Calculated properties

Within RPBE, W solute at the Σ13(431)[-111] symmetric tilt grain boundary of fcc Cu (1.02 at/nm² of solute) (remark: the same calculation in r2SCAN missed its lab check) is found to have a ΔE_seg of the lowest-energy segregation site vs. the most stable bulk Cu site (negative = favourable) of -0.26 eV.